Simulation summary

Formula; System; Method; Remark; Lower bound on the mean static permittivity; Lower bound on the static permittivity normal to the film; Lower bound on the static permittivity along a; Lower bound on the static permittivity along b; Lower bound on the static permittivity along c
perovskite SrTiO3 with 4 Ba for Sr in 8 formula units; one quasi-random cell, (111) film at -2% biaxial strain, space group C2/c, pseudocubic axes a ≤ b ≤ c, single domain at 0 K and fixed strain; DFT-LDA; "the same calculation in r2SCAN+rVV10 missed its lab check; a very soft mode makes the permittivity uncertain normal to the film; functionals disagree over twofold along one direction; functionals disagree on whether it's polar; for one orientation of the dopants; its symmetry isn't settled; omits the quantum motion that keeps real SrTiO3 non-polar"; 990; 2300; 1000; 1000; 970